First-principles data

PBEsol predicts that the MgCoO3(0001) surface (space group R-3) (18.0 Å thin film) has a net moment of 0.20 μB/atom. PBEsol gives the (001) surface of Sc5TiIn6 (space group Immm) (6.6 Å film) a net moment of 0.16 μB/atom. TM gives Fe5Ge3 (space group Im-3m) a net moment of 0.50 μB/atom. In experiments on Fe5Ge3 (B8_2, P63/mmc), the saturation moment per atom is 1 μB (0 K). TM predicts that BaCoS2O8 (space group C2/m) has a net moment of 0.25 μB/atom.